With G0W0 with the Wannier-Mott model (from r2SCAN), we obtain for Tl<sub>2</sub>B<sub>2</sub>Se<sub>7</sub> in C2/c, #15 (remark: with the binding by the Wannier-Mott model) a lowest zero-momentum exciton energy E<sub>X</sub> (G0W0/BSE) of 2.44 eV.

With G0W0 with the Bethe-Salpeter equation (from r2SCAN), we obtain for BaGa<sub>2</sub>SiS<sub>6</sub> in P1, #1 a lowest zero-momentum exciton energy E<sub>X</sub> (G0W0/BSE) of 4.35 eV and a calculated binding energy of the exciton associated with the optical gap of 0.28 eV.

With G0W0 with the Bethe-Salpeter equation (from r2SCAN), we obtain for SrTe<sub>2</sub> in I4/mcm, #140 a lowest zero-momentum exciton energy E<sub>X</sub> (G0W0/BSE) of 2.21 eV and a calculated binding energy of the exciton associated with the optical gap of 0.20 eV.

Calculations on NaTlS3 in Cm with G0W0 with the Bethe-Salpeter equation (from r2SCAN) yield a lowest zero-momentum exciton energy E<sub>X</sub> (G0W0/BSE) of 2.21 eV and a binding energy of the lowest-lying singlet exciton with one-shot GW energies of 0.327 eV.

With G0W0 with the Bethe-Salpeter equation (from r2SCAN), we obtain for Li4SeO5 in C2/c a lowest zero-momentum exciton energy E<sub>X</sub> (G0W0/BSE) of 5.05 eV and a calculated binding energy of the exciton associated with the optical gap of 1.55 eV.

Calculations on C<sub>14</sub>H<sub>9</sub>N<sub>2</sub>Cl in P2<sub>1</sub>, #4 with G0W0 with the Bethe-Salpeter equation (from r2SCAN) yield a lowest zero-momentum exciton energy E<sub>X</sub> (G0W0/BSE) of 2.83 eV, a calculated binding energy of the exciton associated with the optical gap of 1.67 eV and a binding energy of the lowest-lying singlet exciton with one-shot GW energies of 1.67 eV.

With G0W0 with the Bethe-Salpeter equation (from r2SCAN), we obtain for Zn<sub>3</sub>WN<sub>4</sub> in Pmn2<sub>1</sub>, #31 a lowest zero-momentum exciton energy E<sub>X</sub> (G0W0/BSE) of 3.75 eV and a binding energy of the lowest-lying singlet exciton with one-shot GW energies of 0.263 eV.

Calculations on pseudobrookite Sc<sub>2</sub>TiO<sub>5</sub> with G0W0 with the Bethe-Salpeter equation (from r2SCAN) yield a lowest zero-momentum exciton energy E<sub>X</sub> (G0W0/BSE) of 4.43 eV and a calculated binding energy of the exciton associated with the optical gap of 1.06 eV.

With G0W0 with the Bethe-Salpeter equation (from r2SCAN), we obtain for BaAl<sub>2</sub>SiS<sub>6</sub> in P1, #1 a lowest zero-momentum exciton energy E<sub>X</sub> (G0W0/BSE) of 4.47 eV and a calculated binding energy of the exciton associated with the optical gap of 0.31 eV.

With G0W0 with the Bethe-Salpeter equation (from r2SCAN), we obtain for Zr<sub>3</sub>WN<sub>6</sub> in Cmc2<sub>1</sub>, #36 a lowest zero-momentum exciton energy E<sub>X</sub> (G0W0/BSE) of 2.66 eV and a binding energy of the lowest-lying singlet exciton with one-shot GW energies of 0.222 eV.

With G0W0 with the Bethe-Salpeter equation (from r2SCAN), we obtain for ZrSi2O6 in C2/c a lowest zero-momentum exciton energy E<sub>X</sub> (G0W0/BSE) of 6.66 eV and a calculated binding energy of the exciton associated with the optical gap of 1.83 eV.

With G0W0 with the Bethe-Salpeter equation (from r2SCAN), we obtain for C<sub>13</sub>H<sub>9</sub>N<sub>5</sub>Cl<sub>2</sub> in P-1, #2 a lowest zero-momentum exciton energy E<sub>X</sub> (G0W0/BSE) of 4.31 eV, a calculated binding energy of the exciton associated with the optical gap of 1.31 eV and a binding energy of the lowest-lying singlet exciton with one-shot GW energies of 1.31 eV.

With G0W0 with the Bethe-Salpeter equation (from r2SCAN), we obtain for LiLa<sub>2</sub>SbO<sub>6</sub> in P2<sub>1</sub>/c, #14 a lowest zero-momentum exciton energy E<sub>X</sub> (G0W0/BSE) of 6.72 eV and a calculated binding energy of the exciton associated with the optical gap of 0.52 eV.

With G0W0 with the Bethe-Salpeter equation (from r2SCAN), we obtain for Li<sub>2</sub>CaSiO<sub>4</sub> in I-42m, #121 a lowest zero-momentum exciton energy E<sub>X</sub> (G0W0/BSE) of 8.26 eV and a calculated binding energy of the exciton associated with the optical gap of 0.82 eV.

With G0W0 with the Bethe-Salpeter equation (from r2SCAN), we obtain for ordered Ba<sub>0.6</sub>Sr<sub>0.4</sub>Cl<sub>2</sub> in R-3m, #166 a lowest zero-momentum exciton energy E<sub>X</sub> (G0W0/BSE) of 7.55 eV and a calculated binding energy of the exciton associated with the optical gap of 0.83 eV.

Calculations on ZrGe<sub>2</sub>O<sub>6</sub> in P-31m, #162 with G0W0 with the Bethe-Salpeter equation (from r2SCAN) yield a lowest zero-momentum exciton energy E<sub>X</sub> (G0W0/BSE) of 5.38 eV and a calculated binding energy of the exciton associated with the optical gap of 0.73 eV.